Simulation summary

formula; space group; system; expt.; method; remark; result
TiBa2O4; #139; -; -; r2SCAN+rVV10; -; "modulus of rigidity 59 GPa; modulus of elasticity 152 GPa"
Mg2Zn; Ibam; (101) surface; -; r²SCAN; -; E_vac − E_F 3.78 eV
Fe9Co2Cu; P4/mmm; -; -; r²SCAN; -; magnetic moment 2.35 μB/atom
Gd4TiO4Se4; C2/m; -; -; r²SCAN; -; K_0 78 GPa
Ni5Ge3; #15; (10-1) face, NSP calculation; -; r²SCAN; -; E_surf 1.63 J m⁻²
Zr3C2Sb2; #164; (0001) face; -; r²SCAN; -; E_vac − E_F 4.89 eV
BiInO3; Pnma; -; -; a learned potential, on slabs that it relaxed and DFT didn't; -; "weighted surface energy ⟨γ⟩ from the Wulff construction (slabs optimised with an ML potential, not with DFT) 0.78 J m⁻²; percentage area of the dominant form in the equilibrium habit, from slabs optimised with a machine-learned interatomic potential and not DFT 38 %; equilibrium morphology flatness from MLFF-optimised slabs without DFT re-optimisation 1.67; elongation of the Wulff construction from slabs optimized with a machine learning interatomic potential but not with DFT 1; sphericity Ψ of the Wulff construction from slabs optimized with a machine-learned interatomic potential and not with DFT 0.87"
Sn16Cu15Cs; #164; -; -; r2SCAN+rVV10; -; mean atomic volume 19.9 Å³ per atom
C49 TiGe2; -; isolated P solute atom; -; r²SCAN; -; "E_sol(P) -0.11 eV; enthalpy of solution of P at saturation 1.20 eV; volume change per P solute atom -1.7 Å^3; ΔH_sol(saturation) − ΔH_sol(elemental reference) 1.31 eV"
Be8Zn2Se7S3; #1; -; -; r2SCAN+rVV10; -; K_0 83 GPa
TiN; #194; -; "TiN (NaCl type, Fm-3m): cohesive energy 6.6 eV per atom; TiN (cubic (fcc), Fm-3m): density 5.4 g/cm³"; r²SCAN; -; "ρ 5.35 g/cm3; E_coh 6.61 eV/atom; density of states at the Fermi level 0.375 per eV per atom"
CdInGaS4; I-4; -; -; r2SCAN+rVV10; -; formation energy per atom -0.80 eV/atom
AlGaBeGeN4; #82; -; -; DD-RSH-CAM with spin-orbit coupling; -; calculated bandgap difference (lowest direct − fundamental, DD-RSH-CAM) 0.00 eV
Zn9Cu2Th; #141; -; -; r²SCAN; -; calculated E_g 0.00 eV
SnCaKRbO4; #82; -; -; HSE06; -; mean atomic volume 19.9 Å³ per atom
CrC16S7F48; #1; -; -; r2SCAN+rVV10; -; "ρ 2.45 g/cm3; signed distance to the hull of all other phases (positive above) 568 meV atom⁻¹; E_coh 3.85 eV/atom"
GaBa3N3; #14; -; -; r2SCAN+rVV10; -; K_0 68 GPa
Pt3CaO6; #65; (021) face; -; r²SCAN; -; ionization energy 5.21 eV
Sc6Ge2CSe3; #12; (131) face; -; r²SCAN; on (131), with the saddle 0.26 eV below the gas; energy barrier for dissociating gaseous NH3 on the surface (r²SCAN) 0.00 eV
CoLa2; #140; -; -; r²SCAN; -; formation energy per atom 0.06 eV/atom
InZnAg3; #2; -; -; r²SCAN; -; formation energy per atom -0.02 eV/atom
SrH2Te2O8; #14; -; -; r²SCAN; -; "modulus of rigidity 31 GPa; modulus of elasticity 80 GPa"
MgLi2B4C4; #12; -; -; HSE06; -; calculated E_g 1.88 eV
Al5C3N; #194; (0001) face; -; r²SCAN; -; E_surf 1.00 J m⁻²